DFT results

Task: estimate the SCAN result for the zinc-blende beryllium sulphide(110) surface in F$\bar{4}$3m (t$_{film}$ = 10.3 Å) (remark: doubtful: it includes the strain energy of another functional's geometry).
Answer: surface energy per unit area 0.73 J m-2

Task: estimate the PBEsol result for the (111) surface of CdPt3 in Pm-3m (4.6 Å film).
Answer: surface energy per unit area 1.54 J m-2

Task: estimate the MACE-MPA-0 (machine-learned potential) result for the (100) surface of orthorhombic LaScO3 in Pnma (11.5 Å film).
Answer: surface energy per unit area 1.03 J m-2

Task: estimate the r²SCAN+rVV10 result for the rhombohedral Mg1 Zr1(11$\bar{2}$0) surface in R$\bar{3}$m (t$_{film}$ = 10.6 Å) (remark: doubtful: it includes the strain energy of another functional's geometry).
Answer: surface energy per unit area 1.56 J m-2

Task: estimate the PBE result for the tetragonal C2 Ta1 Zr1(110) surface in P4/mmm (t$_{film}$ = 9.1 Å) (remark: doubtful: it includes the strain energy of another functional's geometry).
Answer: surface energy per unit area 1.41 J m-2

Task: estimate the WC result for the MnP-type palladium monosilicide(001) surface in Pnma (t$_{film}$ = 6.2 Å).
Answer: surface energy per unit area 1.87 J m-2

Task: estimate the PET-OMat-S (machine-learned potential) result for the wurtzite cadmium(II) sulfide(11$\bar{2}$0) surface in P6$_{3}$mc (t$_{film}$ = 12.4 Å).
Answer: surface energy per unit area 0.32 J m-2

Q: What does MACE-MPA-0 (machine-learned potential) give for the hexagonal Ge1 Mn1 Nb1(10$\bar{1}$0) surface in P$\bar{6}$2m (t$_{film}$ = 11.0 Å)?
A: The surface energy per unit area is 2.02 J m-2.

Q: What does LDA give for the trigonal Ba1 Cd2 Sb2(10$\bar{1}$1) surface in P$\bar{3}$m1 (t$_{film}$ = 3.7 Å) (remark: doubtful: it includes the strain energy of another functional's geometry)?
A: The surface energy per unit area is 0.54 J m-2.

Task: estimate the PBEsol result for the (100) surface of GaAl4As5 in Imm2 (4.0 Å film).
Answer: surface energy per unit area 0.66 J m-2

Task: estimate the PBE result for the tetragonal Ga1 Ni1 Ru1 Ti1(110) surface in P4mm (t$_{film}$ = 4.3 Å) (remark: doubtful: it includes the strain energy of another functional's geometry).
Answer: surface energy per unit area 1.54 J m-2

Q: What does PET-OMat-S (machine-learned potential) give for the D022-TiGa$_{3}$(100) surface (t$_{film}$ = 3.7 Å)?
A: The surface energy per unit area is 1.28 J m-2.

Q: What does LDA give for the tetragonal ditungsten boride(101) surface in I4/mcm (t$_{film}$ = 7.2 Å) (remark: doubtful: it includes the strain energy of another functional's geometry)?
A: The surface energy per unit area is 3.94 J m-2.

Q: What does PBE give for the rhombohedral C2 Hf1 Si1(11$\bar{2}$0) surface in R3m (t$_{film}$ = 6.6 Å) (remark: doubtful: it includes the strain energy of another functional's geometry)?
A: The surface energy per unit area is 1.45 J m-2.

Task: estimate the PBEsol result for the (100) surface of CGeSi4 in Imm2 (3.6 Å film).
Answer: surface energy per unit area 0.96 J m-2

Q: What does PET-OMat-S (machine-learned potential) give for the tetragonal tungsten disilicide(101) surface in I4/mmm (t$_{film}$ = 8.9 Å)?
A: The surface energy per unit area is 2.12 J m-2.